Calculations on O13Pb4Ta2Ti2 [Imm2, no. 44] with r²SCAN + spin-orbit coupling yield a VB spin splitting of 17 meV, a magnitude of the conduction-band spin splitting of 0.00 meV and a spin-splitting coefficient α for conduction electrons of 0.11 eV Å.
Calculations on K2PdSTe [Imm2, no. 44] with r²SCAN + spin-orbit coupling yield a VB spin splitting of 130 meV and a magnitude of the conduction-band spin splitting of 110 meV.
With r²SCAN + spin-orbit coupling, we obtain for FeSbSe [P21/c, no. 14] a VB spin splitting of 0.00 meV, a coefficient α of the SOC-induced valence-band spin splitting of 0.00 eV Å, a magnitude of the conduction-band spin splitting of 0.00 meV and a spin-splitting coefficient α for conduction electrons of 0.00 eV Å.
Calculations on Bi2MgSe4 [Fd-3m, no. 227] with r²SCAN + spin-orbit coupling yield a VB spin splitting of 0.00 meV, a coefficient α of the SOC-induced valence-band spin splitting of 0.00 eV Å, a magnitude of the conduction-band spin splitting of 0.00 meV and a spin-splitting coefficient α for conduction electrons of 0.00 eV Å.
With r²SCAN + spin-orbit coupling, we obtain for AsCsSn [C2/m, no. 12] a VB spin splitting of 0.00 meV, a coefficient α of the SOC-induced valence-band spin splitting of 0.00 eV Å, a magnitude of the conduction-band spin splitting of 0.00 meV and a spin-splitting coefficient α for conduction electrons of 0.00 eV Å.
With r²SCAN + spin-orbit coupling, we obtain for β-BaH2O2 a VB spin splitting of 0.00 meV, a coefficient α of the SOC-induced valence-band spin splitting of 0.00 eV Å, a magnitude of the conduction-band spin splitting of 0.00 meV and a spin-splitting coefficient α for conduction electrons of 0.00 eV Å.
With r²SCAN + spin-orbit coupling, we obtain for KO4RhSn [Imma, no. 74] a VB spin splitting of 0.00 meV, a coefficient α of the SOC-induced valence-band spin splitting of 0.00 eV Å, a magnitude of the conduction-band spin splitting of 0.00 meV and a spin-splitting coefficient α for conduction electrons of 0.00 eV Å.
Calculations on Br7Pb3Tl [C2/m, no. 12] with r²SCAN + spin-orbit coupling yield a VB spin splitting of 0.00 meV, a coefficient α of the SOC-induced valence-band spin splitting of 0.00 eV Å, a magnitude of the conduction-band spin splitting of 0.00 meV and a spin-splitting coefficient α for conduction electrons of 0.00 eV Å.